Cu2AgAl3O6 (C2/m); HSE06 (remark: doubtful: it includes the strain energy of another functional's geometry); energy of mixing from CuAlO2 and AgAlO2 in the R-3m structure: 13.26 meV/atom